Simulation summary

Ca2Au3Bi [P6/mmm] by r²SCAN (remark: doubtful) -> density of states within about 0.4 eV of the Fermi energy 0.345 states/eV per atom
MoCr2 [Fd-3m] by GGA-PBEsol -> density of states within about 0.4 eV of the Fermi energy 1.343 states/eV per atom
TiMo3S6Te2 [P1], neutral Te interstitial, 24-atom cell by HSE06+D3(BJ) (remark: doubtful: the cells may differ in a second way, such as a distortion that only some of them made, so their differences needn't come from the stated change) -> density of states within about 0.4 eV of the Fermi energy 0.247 states/eV per atom
Sr2Mg5In3 [P-4m2] by r2SCAN+SOC -> density of states within about 0.4 eV of the Fermi energy 0.443 states/eV per atom
MgRuIrSn [F-43m], Sb-on-Sn substitution, 25% Sb doping by HSE06 -> density of states within about 0.4 eV of the Fermi energy 0.177 states/eV per atom
Nb6NiAu [Pm-3], neutral missing Au atom, supercell of 32 atoms by AM05 -> density of states within about 0.4 eV of the Fermi energy 1.174 states/eV per atom
CaPt2ZnSi [P4/nmm], neutral antisite Pt on the Si sublattice, supercell of 30 atoms by HSE12 -> density of states within about 0.4 eV of the Fermi energy 0.321 states/eV per atom
MnIrPtGa [I-4m2], neutral Ga vacancy, 32-atom cell by r²SCAN -> density of states within about 0.4 eV of the Fermi energy 0.352 states/eV per atom, total spin moment ms of the cell 0.030 Bohr magnetons, highest spin moment of any atom 3.969 Bohr magnetons
famatinite (Cu3SbS4), Zn-on-Cu substitution (site 2 of 2), 1/12 substitution by HSE06 (remark: doubtful: a missing or small moment may come from starting with too little spin, or none) -> density of states within about 0.4 eV of the Fermi energy 0.182 states/eV per atom
Zr5C2N3 [I4/mmm], neutral missing N atom (site 2 of 2), supercell of 50 atoms by BEEF-vdW -> density of states within about 0.4 eV of the Fermi energy 0.293 states/eV per atom
Ca2Pt4ZnSi3 [P-4m2], neutral missing Pt atom (site 1 of 3), supercell of 40 atoms by r²SCAN -> density of states within about 0.4 eV of the Fermi energy 0.458 states/eV per atom
WCoGe [Pnma] by SOGGA -> density of states within about 0.4 eV of the Fermi energy 0.694 states/eV per atom
Mg3AuN [Pm-3m], neutral Mg self-interstitial, supercell of 40 atoms by HSE06 (remark: doubtful) -> density of states within about 0.4 eV of the Fermi energy 0.262 states/eV per atom
Pt10In5Ga [P2/m] by GGA-PBEsol -> density of states within about 0.4 eV of the Fermi energy 0.323 states/eV per atom, modulus of rigidity (Hill average) 44.90 GPa, E_VRH 125.0 GPa, maximum zone-centre phonon frequency ω_max of the modelled cell 205.6 cm⁻¹, mixing enthalpy with respect to Pbam Pt5Ga3 and Pbam Pt5In3 0.202 meV/atom, νH 0.392
YAg5Al7 [C2], neutral Al vacancy (next to 4 Ag and 6 Al), 26-atom cell by GGA-PBEsol -> density of states within about 0.4 eV of the Fermi energy 0.287 states/eV per atom
TiWMo2Si8 [P4/mmm], Fe substituting for Mo, 1 in 8 by r²SCAN -> density of states within about 0.4 eV of the Fermi energy 0.223 states/eV per atom
Sc2GeTe [P6_3/mmc] by GGA-PBEsol -> density of states within about 0.4 eV of the Fermi energy 0.297 states/eV per atom
Li2Ti2Pt2AlGa [P4mm] by LAK -> density of states within about 0.4 eV of the Fermi energy 0.428 states/eV per atom
SrScPt2In [I-4m2] by MVS -> density of states within about 0.4 eV of the Fermi energy 0.607 states/eV per atom
YRh6Si4 [P-6m2], neutral missing Si atom (9-fold site), supercell of 33 atoms by GGA-PBEsol -> density of states within about 0.4 eV of the Fermi energy 0.489 states/eV per atom
Sr2Ir4InSb3 [C222], Sn-on-Sb substitution (4-fold site), 1/9 substitution by SOGGA11 -> density of states within about 0.4 eV of the Fermi energy 0.567 states/eV per atom
Si6C [R3m], Ge substituting for C (site 1 of 2), 1 in 8 by HSE06 -> density of states within about 0.4 eV of the Fermi energy 0.039 states/eV per atom
Ca3Co2O6 [R-3c], Pt-on-Co substitution (site 1 of 2), 1/8 substitution by GGA-PBEsol -> density of states within about 0.4 eV of the Fermi energy 0.339 states/eV per atom, spin polarization P close to the Fermi level -72.37 %, total spin moment ms of the cell 11 Bohr magnetons, highest spin moment of any atom 2.640 Bohr magnetons
Pd3Ni3Ag2Sn4 [P2/m], neutral missing Pd atom (14-fold site), supercell of 24 atoms by optB88-vdW -> density of states within about 0.4 eV of the Fermi energy 0.413 states/eV per atom
InSbS2 [R-3m] by HSE06 -> density of states within about 0.4 eV of the Fermi energy 0.144 states/eV per atom
Ni2Cu3Al3 [P-62m], Zn-on-Al substitution, 1/9 substitution by BEEF-vdW -> density of states within about 0.4 eV of the Fermi energy 0.337 states/eV per atom
Cs2MnFeC6N6 [I4/mmm] by GGA-PBEsol -> density of states within about 0.4 eV of the Fermi energy 0.266 states/eV per atom, spin polarization P close to the Fermi level -90.58 %, highest spin moment of any atom 0.761 Bohr magnetons
Mg3HfCo8 [P3m1], Ir substituting for Co (site 2 of 4), 1 in 24 by N12 -> density of states within about 0.4 eV of the Fermi energy 1.217 states/eV per atom, spin polarization P close to the Fermi level -37.34 %, total spin moment ms of the cell 21.87 Bohr magnetons, highest spin moment of any atom 1.149 Bohr magnetons
W3Mo [C2/m], Nb substituting for Mo, 1 in 8 by r²SCAN -> density of states within about 0.4 eV of the Fermi energy 0.455 states/eV per atom
Sr2Au4ZnAl3 [P-4m2] by r²SCAN -> density of states within about 0.4 eV of the Fermi energy 0.468 states/eV per atom
Sr2CaZn3Sn4 [P-4m2], neutral missing Sr atom, supercell of 30 atoms by HSE06 -> density of states within about 0.4 eV of the Fermi energy 0.288 states/eV per atom
CoPtNiSi6 [P3m1], neutral Ni vacancy, 36-atom cell by MS-PBEl -> density of states within about 0.4 eV of the Fermi energy 0.234 states/eV per atom